Calculated properties

| compound | symmetry | system | theory | remark | result |
|---|---|---|---|---|---|
| gaseous WFCl2 | - | name: dichlorofluorotungsten | r²SCAN-D4//ωB97X-D3(BJ) | not checked against measurements | vertical IP 8.44 eV; EA (vertical) 1.23 eV |
| reaction HCOOH* → HCO* + OH* on Ru(0001) precovered with 1.9 (EtCp) per nm² | - | 1.59 nm² cell | r²SCAN+rVV10//rev-vdW-DF2 | the same calculation in rev-vdW-DF2 missed its lab check on clean surfaces' barriers | activation barrier relative to the adsorbed reactant 0.22 eV |
| wolfram (W) | Im-3m, cubic | off-center F on the W site | RPBE | not checked against measurements | site energy of F relative to its most favourable site, E_f − E_f,min 0.00 eV |
| the gas-phase ligand exchange In(CH3)3 + BH3 → InH(CH3)2 + BH2CH3 | - | - | CCSD(T)//ωB97X-D3(BJ) | not checked against measurements | 298 K reaction enthalpy -27.6 kJ mol⁻¹ |
| amorphous multicomponent oxide with In, Ga and Zn cations in a mole ratio of 3:1:2 | - | Zn atom (neighbours O at 1.93, 1.97 and 1.98 Å; nearest metal In at 3.01 Å; 1.7 Å from the defect) at an O vacancy (charge +1; the missing O was bonded to 3 In and 1 Zn; nearest metals Zn at 1.7 Å, In at 2.1 Å, In at 2.4 Å, In at 2.7 Å and In at 3.4 Å) | LAK on r²SCAN geometries | not checked against measurements; a learned potential made the glass; it may ionize in a larger cell; the isotropic part lacks core polarization; this form is never the stable one in HSE06 | Fermi contact term a_iso for ⁶⁷Zn 76.0 MHz; smallest-magnitude principal value of the ⁶⁷Zn hyperfine tensor 68.7 MHz; intermediate-magnitude ⁶⁷Zn A-tensor principal component 69.6 MHz; largest-magnitude principal component of the zinc-67 hyperfine interaction 89.5 MHz |
| diamond cubic elemental silicon | Fd-3m, cubic | substitutional O atom (OSi), charge -1, C2v symmetry, local vibrational mode: the 2nd highest of 2, mostly of atoms other than the defect's O | HSE06 at r²SCAN's lattice | - | harmonic wavenumber for a supercell of 64 lattice sites with single-k-point sampling 559 cm^-1 |
| the reaction CH3CHCH2* → CH3CHCH* + H* on Si-terminated Mo3Si(110) | - | - | r²SCAN+rVV10//rev-vdW-DF2 | the same calculation in rev-vdW-DF2 missed its lab check | activation barrier relative to the adsorbed reactant 0.69 eV; E_TS relative to the gas-phase reactant -0.13 eV |
| baddeleyite-type hafnium(IV) oxide | - | interstitial W (W(i)), charge -3, spin 1/2, about C1 symmetry, nucleus: W with 4 O at 2.09 to 2.23 Å and 6 Hf at 2.57 to 2.75 Å, part of the defect and with the most spin | PBEsol on HSE06 geometries | transition-metal guests' couplings missed their lab check; this charge is never the stable one; the orbital term is left out, and may be large; the isotropic part lacks core polarization | dipolar hyperfine constant T(¹⁸³W) (A∥ = A_iso + 2T) 23.7 MHz |
| hexagonal niobium disilicide | - | - | PBEsol + Boltzmann transport | the same calculation in r2SCAN missed its lab check | phonon-limited electron mean free path at 295 K along the a axis, calculated as ρλ divided by the phonon-limited resistivity 4.85 nm; phonon-limited electron mean free path at 295 K along the c axis, calculated as ρλ divided by the phonon-limited resistivity 8.54 nm; current-weighted electron MFP along a at 295 K 5.61 nm; electron mean free path along [001], weighted by contribution to the current, at 295 K 11.3 nm |
| rutile-phase TiO2 with 1 substitutional Ge on the Ti sublattice per 8-formula-unit supercell | - | (110) film clamped to the lattice of RuO2, space group Cm, the ideal rutile cell's axes a ≤ b | DFT-PBEsol | not checked against measurements; for one orientation of the dopants; the cell is polar, so this may be a frozen ferroelectric's response; undoped rutile TiO2 comes out much too soft; includes local shifts around the defects | ionic polarization P_ion (nominal charges) 9.4 μC cm⁻² |
| AlIr5Mg2B2 | P4/mbm, tetragonal | r2SCAN structure | r²SCAN + Boltzmann transport with a constant mean free path | not checked against measurements | orbital MR (B ⊥ I, Bλ = 100 T nm, three-axis average) 4.8 %; orbital MR (B ⊥ I, Bλ = 1000 T nm, three-axis average) 100 %; longitudinal orbital magnetoresistance Δρ/ρ at Bℓ = 100 T nm, averaged over three axes 2.7 %; longitudinal orbital magnetoresistance Δρ/ρ at Bℓ = 1000 T nm, averaged over three axes 52 % |
| polar o-phase (Pca21) Hf0.5Zr0.5O2 (110) film with 8 layers of metal ions and vacuum on both sides | - | polar axis c, Hf and Zr in alternate planes, with 3 HF taken up on each face per 37 Å² cell | one-shot HSE06 on r²SCAN+rVV10 orbitals and geometries | not checked against measurements; sensitive to the arrangement of H; the k-mesh can miss a band edge | E_vac − E_CBM(bulk) averaged over both faces 2.83 eV |
| amorphous multicomponent oxide with In, Ga and Zn cations in a mole ratio of 2:1:1 | - | Ga atom (bonded to 4 O; 2.56 Å from the defect) at interstitial H (charge +1; as a hydroxyl; nearest metals In at 2.4 Å, In at 2.5 Å, Ga at 2.6 Å, In at 2.8 Å and In at 3.0 Å) | HSE06 on r²SCAN geometries | such values missed their lab check; a learned potential made the glass | ⁷¹Ga quadrupole coupling constant (C_Q) -17.9 MHz |
| N on S's site in free-standing monolayer 2H-WS2 | - | - | dielectric-dependent range-separated hybrid r²SCAN | such values missed their lab check | trap level E_t − E_v (0/+) 0.21 eV; trap depth E_c − E_t (0/+) 2.72 eV; (+1/0) charge transition level relative to the vacuum level -6.22 eV; trap level E_t − E_v (-/0) 1.33 eV; trap depth E_c − E_t (-/0) 1.60 eV; (0/-1) charge transition level relative to the vacuum level -5.10 eV |
| amorphous multicomponent oxide with In, Ga and Zn cations in a mole ratio of 1:3:2 | - | In atom (neighbours O at 2.06, 2.06, 2.07, 2.23 and 2.38 Å; nearest metal Ga at 3.05 Å; 3.43 Å from the defect) at an O vacancy (charge +1; the missing O was bonded to 1 In, 1 Ga and 1 Zn; nearest metals Ga at 1.7 Å, Zn at 2.0 Å, In at 2.5 Å, Ga at 3.1 Å and In at 3.4 Å) | LAK on r²SCAN geometries | not checked against measurements; a learned potential made the glass; the isotropic part lacks core polarization; this form is never the stable one in HSE06 | isotropic hyperfine parameter a for In-115 -36.3 MHz; ¹¹⁵In A-tensor principal value (smallest by absolute value) -34.3 MHz; principal hyperfine parameter A_ii of ¹¹⁵In (second largest in magnitude) -36.9 MHz; ¹¹⁵In hyperfine coupling tensor principal component (largest in magnitude) -37.6 MHz |
| gaseous FeCl3⁺ | - | quintet, cation of: iron trichloride | PBE0-D3(BJ)//ωB97X-D3(BJ) | a ground state's spin is unsure | E_elec(S=3) − E_elec(S=2) 0.01 eV |
| reaction of Ti(CH3CH(CH3)O)(NH)* with H* to form Ti(NH)* and CH3CH(CH3)OH* on N/Ti-terminated TiN(100) | - | - | harmonic transition-state theory on r²SCAN+rVV10//rev-vdW-DF2 | the same calculation in rev-vdW-DF2 missed its lab check on barriers; the saddle is only one stage's, and another may be higher; DFT didn't follow the whole path | base-10 logarithm of the per-site forward rate constant in s⁻¹ at 200 °C and unit coverages -13.0; base-10 logarithm of the per-site forward rate constant in s⁻¹ at 300 °C and unit coverages -8.3; base-10 logarithm of the per-site forward rate constant in s⁻¹ at 400 °C and unit coverages -5.0; 300 °C reverse rate constant per site at unit coverages, log10(k/s⁻¹) 11.0 |
| gas-phase reaction GaH3 + H2O → GaH2(OH) + H2 | - | - | CCSD(T)//PBE0-D3(BJ) | not checked against measurements; the barrier from the reactants' complex may be much higher | enthalpy of activation at 298 K (one step, relative to separated reactants) 47.1 kJ mol⁻¹ |
| bare Cu(111) slab | - | reaction Hf(OtBu)4 → Hf(OtBu)3* + OtBu* (Hf(OtBu)4 = tetrakis(tert-butoxo)hafnium) at a full inhibitor layer of 3-hexyne (bound by hexyne → C6H9* + ½ H2; 2.7 per nm²), 1.48 nm² cell, gas at 10 Pa | transition-state theory on rev-vdW-DF2//r²SCAN+rVV10 | not checked against measurements; a higher saddle may lie on the way; an unconfirmed saddle; the product can fall back, so it assumes a further step that takes 1 s; with estimated vibrations | log10 of the net rate per site in s⁻¹ at 150 °C, for this reaction in the absence of competing ones -51.1; log10 of the net rate per site in s⁻¹ at 250 °C, for this reaction in the absence of competing ones -44.4; log10 of the net rate per site in s⁻¹ at 350 °C, for this reaction in the absence of competing ones -39.8 |
| β-Si3N4 | P63/m | Bi on Si's site, in its lowest form at each charge | DD-r²SCAN | not checked against measurements | trap level E_t − E_v (-/+) 2.51 eV; pressure coefficient of the (+1/-1) charge transition level with respect to the valence band edge -8 meV/GPa; pressure coefficient of the energy separation from the (+1/-1) level up to the CBM 22 meV/GPa |
| HfSiO4 | I41/amd | Sb on Hf's site | hybrid DFT (HSE06) | the host's gap may be too narrow; this method missed its lab check | trap level E_t − E_v (-/+) 3.21 eV; trap depth E_c − E_t (-/+) 4.00 eV |
| titanium-doped ZrO2 in the polar Pca2_1 phase, Ti on 6.25% of cation sites | - | (001) film at -3% biaxial strain, one quasi-random Zr30Ti2O64 cell | r²SCAN+rVV10 | - | volumetric mass density 6.203 g/cm3; effective polar optical phonon frequency 325 cm^-1 |
| non-crystalline In-Zn oxide of metal composition In:Zn = 1:2 | - | Zn atom (bonded to 5 O; 2.75 Å from the defect) at interstitial H (charge -1; as H on metal; nearest metals Zn at 1.7 Å, Zn at 1.7 Å, Zn at 1.8 Å, Zn at 2.8 Å and In at 3.2 Å) | LAK on r²SCAN geometries | such values missed their lab check; a learned potential made the glass; it may ionize in a larger cell; usually not the lowest form at this charge | C_Q (e²qQ/h) of ⁶⁷Zn -15.1 MHz |
| isolated system of one neutral aluminum atom and one neutral yttrium atom | - | lowest electronic state found, relative to the separate atoms | scalar-relativistic r²SCAN | not checked against measurements | pair potential V(r) at r = 1.1 Å 73.16 eV; pair potential V(r) at r = 1.2 Å 49.47 eV; pair potential V(r) at r = 1.3 Å 32.95 eV; pair potential V(r) at r = 1.4 Å 21.97 eV; pair potential V(r) at r = 1.5 Å 14.70 eV; pair potential V(r) at r = 1.6 Å 9.862 eV |
| clean Y2O3(111), bixbyite (D5_3) structure | - | reaction Y* + BCl3(g) → [1 B in Y's place]* + YCl3(g) at a top Y atom (originally bonded to 5 O), 1.94 nm² cell | ωB97M-V//r²SCAN+rVV10 | not checked against measurements | conversion reaction energy 0.87 eV |
| zincblende Si0.5Ge0.5 | - | interstitial B (B(i)), an ordered alloy, net spin 0 μB at charge +1 and 1 μB at charge 0, in a metastable form at charge 0 | hybrid DFT (HSE06) | one charge is never the lowest (negative U); such barriers missed their lab check, and real ones can be far lower | classical h⁺ capture barrier (CCD curve crossing, q_initial = 0) 0.75 eV |
| InGaZnO4 | P2/m | Al on Ga's site next to Mg on Zn's site, Ga and Zn ordered in rows, charge 0, atom: O with 1 Al at 1.80 Å, 1 Mg at 1.97 Å, 1 Zn at 1.98 Å and 1 Ga at 2.19 Å, 1.8 Å from the defect | r²SCAN ΔSCF | such values missed their lab check | O 1s core-level shift relative to the same site in the perfect crystal -0.16 eV; O 1s core-level shift with respect to the site-averaged pristine bulk value -0.09 eV; initial-state O 1s binding-energy shift with respect to the corresponding site in the pristine crystal -0.55 eV; final-state term of the O 1s CLS (referenced to the equivalent site in the defect-free bulk) 0.39 eV |
| tetragonal (P42/nmc) HfO2 with Gd on 12.5% of the cation sites and compensating vacancies on 3.12% of the O sites | - | clamped to the polar phase's (001) plane at 0% biaxial strain, in its own lowest orientation, one quasi-random Hf28Gd4O62 cell | DFT (r2SCAN) | the same calculation in r2SCAN+rVV10 missed its lab check; the tetragonal cell is distorted, and is tetragonal only on average | tr(ε^S)/3 (static, relative) 25.2; clamped static out-of-plane κ for a fourfold axis lying in the film plane 28.6; smallest principal component of the clamped static dielectric tensor 19.0; ε_2^S (static, ε_1^S ≤ ε_2^S ≤ ε_3^S, principal values) 27.1; maximum principal value of the clamped static dielectric tensor (constant strain) 29.4 |
| wurtzite Al0.75Sc0.25N with Ca on 2.08% of the cation sites and O on 2.08% of the anion sites | - | stress-free, one quasi-random Al35Sc12CaN47O cell | r²SCAN+rVV10 | - | mean Born effective charge of Al, ⊥ c 2.61 e; mean Z*_33 of Al (3 ∥ c) 2.72 e; mean Born effective charge of Sc, ⊥ c 3.00 e; mean Z*_33 of Sc (3 ∥ c) 3.24 e; mean Born effective charge of Ca, ⊥ c 2.26 e; mean Z*_33 of Ca (3 ∥ c) 2.30 e |
| the aqueous oxidation of the Ga-P bond of Ga(OH)2(H2O)-PH2 (a cluster model of GaP) by H2O2 | - | 3 further explicit waters, etchant at 1 mol/L, multistep oxidation | ωB97M-V/SMD//B3LYP-D4 | this method missed its lab check; in ωB97M-V/SMD it lies below a neighboring minimum, so is no barrier from that side; includes the metal's uptake of water; the metal may hold too few waters | Gibbs free energy of TS3 (Ga-P bond cleavage) relative to the separated reactants at 25 °C -313.9 kJ mol⁻¹ |
| one Sn atom on free-standing monolayer InSe with one Se vacancy in the upper face | - | at its deepest site | r²SCAN+rVV10 | - | Hirshfeld atomic spin moment, Sn 0.00 μ_B; total magnetic moment 0 μ_B |
| hydroxylated α-cristobalite SiO2(101) (4.9 single silanols/nm²) | - | reaction O-H* + RuO4 → O-RuO3(OH)*, 1.63 nm² cell | optB88-vdW//r²SCAN+rVV10 | not checked against measurements | final-state energy with products adsorbed, relative to reactants at infinite separation 0.48 eV |